[DFT-r2SCAN] amorphous indium gallium zinc oxide with an atomic ratio of In:Ga:Zn = 2:1:1, Zn atom (bonded to 3 O and 1 H; to 4 O without the defect; 1.73 Å from the defect) at interstitial H (charge -1; as H on metal; nearest metals Zn at 1.6 Å, Zn at 1.7 Å, In at 2.6 Å, Ga at 2.9 Å and Zn at 3.2 Å) (remark: not checked against measurements; a learned potential made the glass; usually not the lowest form at this charge; includes a lasting rearrangement of the glass; without the cell's charged background, about 0.2 eV higher per unit of positive charge; with the core hole its sign may differ): initial-state Zn 1s binding-energy shift (relative to its element's mean in the defect-free film) = 0.61 eV, initial-state Zn 1s binding-energy shift (relative to the same atom without the defect) = 0.55 eV
[CCSD(T)//ωB97X-D3(BJ)] B(NH2) + F⁻ channel of DEA to gaseous BF(NH2) (remark: not checked against measurements): thermochemical threshold energy at 0 K = 2.12 eV
[HSE06 on r2SCAN geometries] amorphous indium gallium zinc oxide with an atomic ratio of In:Ga:Zn = 1:1:2, O atom (neighbours Ga at 1.81 Å (which has 3 O), Zn at 1.95 Å (4 O), In at 2.03 Å (5 O); 2.79 Å from the defect) at an O vacancy (charge +1; the missing O was bonded to 2 Ga and 1 Zn; nearest metals Ga at 1.9 Å, Zn at 2.6 Å, Ga at 2.9 Å, Zn at 3.1 Å and Zn at 3.2 Å) (remark: a learned potential made the glass; this form is never the stable one in HSE06): net s spin on the atom (in its PAW sphere) = 0.006 electrons, net p spin on the atom (in its PAW sphere) = 0.050 electrons
[PBE0-D3(BJ)//ωB97X-D3(BJ)] the gas-phase dissociative ionization e⁻ + Hf(NMe2)3(OEt) → Hf(NMe2)2(OEt) + NMe2⁺ + 2 e⁻ (remark: not checked against measurements; a ground state's spin is unsure; the ion is taken intact, though it has a lower isomer): thermochemical threshold energy at 0 K = 12.59 eV